IrMoO₅ (Amm2, #38) / GGA-PBEsol / mean atomic volume 12.9 A^3/atom